compound & symmetry & case & method & result & measured \\
\hline
GdCo9Cd2 & R-3m & - & PBE+U & a-axis lattice constant 4.947 angstrom; cell length c 23.63 angstrom & - \\
trigonal ZrTiSe$_{2}$S$_{2}$ & P3m1 & +0.5% biaxial strain in the (0001) plane & PBE+D3(BJ) & a-axis lattice constant 3.573 angstrom; cell length c 23.09 angstrom; theoretical density 4.699 g/cm³; mean nearest-neighbour distance 2.555 angstrom; minimum first-shell distance around Zr 2.543 angstrom; largest Zr–ligand distance in the first coordination shell 2.659 angstrom & - \\
trigonal tin dioxide & P3$_{1}$21 & at 5 GPa & GGA-PBE & a-axis lattice constant 4.972 angstrom; cell length c 6.055 angstrom; theoretical density 5.791 g/cm³; mean nearest-neighbour distance 1.959 angstrom; ⟨d$_{NN}$⟩ (Sn site, 4-fold coordination) 1.969 angstrom & SnO2 (cassiterite, P42/mnm) at ambient pressure: density 7 g/cm³ (synthetic) \\
RuCo5Cu & P-6m2 & - & GGA-PBE & a-axis lattice constant 2.556 angstrom; cell length c 28.54 angstrom; theoretical density 9.449 g/cm³; mean nearest-neighbour distance 2.487 angstrom & - \\